Ag4In2SnSb (Pmm2), neutral Sn vacancy, 32-atom cell, from the pure elements | MACE-MPA-0 (machine-learned potential) | E_form: 0.15 eV
Hf5Ga3 (P63/mcm, #193), Vac_{Hf}[0] (8-fold site), 32-atom supercell, Ga-rich conditions | MS2 (remark: doubtful: it includes the strain energy of another functional's geometry) | E_form: 2.07 eV
NbO (Pm-3m), neutral H interstitial, 24-atom cell, O-rich | DFT-PBE (remark: doubtful: it includes the strain energy of another functional's geometry) | E_form: -0.30 eV
Hf2Zr3N5 (C2/m), neutral Zr vacancy (site 1 of 2), 30-atom cell, from the pure elements | DFT-r2SCAN | E_form: 2.02 eV
HfSi5N8 (I-4), neutral N vacancy (next to 2 Si), 28-atom cell, from the pure elements | MACE-MPA-0 (machine-learned potential) | E_form: 2.55 eV
BaTiO3 (Amm2), neutral H interstitial, 30-atom cell, from the pure elements | DFT-PBEsol | E_form: 0.93 eV
AuAg7 (Pmm2, #25), Vac_{Ag}[0] (site 1 of 7), 32-atom supercell, Ag-rich conditions | PET-OMat-S (machine-learned potential) | E_form: 0.70 eV
TaMoN2 (P-3m1, #164), Vac_{Ta}[0], pure-element reservoirs, 36-atom supercell | MACE-MPA-0 (machine-learned potential) | E_form: 0.88 eV
Mg4CdZnO6 (P2/m, #10), Vac_{O}[0] (site 3 of 4), pure-element reservoirs, 24-atom supercell | MACE-MPA-0 (machine-learned potential) | E_form: 7.16 eV
wurtzite BP (P63mc), neutral Cu interstitial, 36-atom cell, P-rich | MS2 (remark: doubtful: it includes the strain energy of another functional's geometry) | E_form: 5.28 eV
MnS (R-3m), neutral Mn vacancy, 28-atom cell, Mn-rich | DFT-PBE (remark: doubtful) | E_form: 0.78 eV
SrCuP (P63/mmc), neutral P vacancy, 24-atom cell, from the pure elements | DFT-r2SCAN | E_form: 4.04 eV
NiCu2Zn (P4/mmm, #123), Vac_{Cu}[0], biaxially strained by -1.6% in the (001) plane, supercell of 32 atoms, pure-element chemical potentials | PET-OMAD-S (machine-learned potential) | E_form: 1.17 eV
MgZnF4 (Cmmm), neutral F vacancy (next to 1 Mg and 2 Zn), under -2% of biaxial strain in the (001) plane ({001} on the underlying tetragonal axes), 24-atom cell, from the pure elements | TPSS (remark: doubtful: it includes the strain energy of another functional's geometry) | E_form: 5.83 eV
Ge5SiN8 (I-4, #82), Si_{i}[0], pure-element reservoirs, 28-atom supercell | AM05 (remark: doubtful: it includes the strain energy of another functional's geometry) | E_form: 5.08 eV
Sc4InN5 (R-3m, #166), Vac_{N}[0] (site 2 of 3), pure-element reservoirs, 30-atom supercell | rev-vdW-DF2 (remark: doubtful: it includes the strain energy of another functional's geometry) | E_form: 2.09 eV
Y2AlSi2 (C2/m, #12), Vac_{Al}[0], pure-element reservoirs, 35-atom supercell | MACE-MPA-0 (machine-learned potential) | E_form: 1.70 eV
KNbO3 (Amm2), neutral O vacancy (5-fold site), 30-atom cell, from the pure elements | SevenNet-l3i5 (machine-learned potential) | E_form: 5.33 eV
WNbS3Te (P3m1), neutral Te vacancy, 24-atom cell, from the pure elements | PET-MAD-S 1.6 (machine-learned potential) (remark: doubtful: it includes the strain energy of another functional's geometry) | E_form: 0.88 eV
Ga2AlAs3 (Imm2), neutral Ga-on-Al antisite, 30-atom cell, from the pure elements | PBE+D3 (remark: doubtful: it includes the strain energy of another functional's geometry) | E_form: 0.27 eV
Ru2CoSn (Fm-3m, #225), Ru_{Sn}[0], pure-element reservoirs, 32-atom supercell | PET-OMat-S (machine-learned potential) | E_form: 1.42 eV
HfZr4Se10 (R-3m, #166), Vac_{Se}[0] (site 5 of 5), pure-element reservoirs, 45-atom supercell | DFT-PBEsol | E_form: 0.49 eV
ZnTe (I-4m2), neutral Zn-on-Te antisite, under -1% of biaxial strain in the (001) plane, 32-atom cell, Te-rich | DFT (LDA) (remark: doubtful: it includes the strain energy of another functional's geometry) | E_form: 4.05 eV
Ge8S2Se3Te3 (Pm, #6), Te_{i}[0], pure-element reservoirs, 32-atom supercell | PET-OMAD-S (machine-learned potential) (remark: doubtful: it includes the strain energy of another functional's geometry) | E_form: 1.02 eV